Calculations on a single interstitial Ni atom in a-Zn2SiO4 (charge state +2, averaged over cells) with r²SCAN+rVV10 on r²SCAN geometries (remark: not checked against measurements; a learned potential made the glass) yield an E_m for migration 10 Å away from the lowest-energy site of 2.41 eV.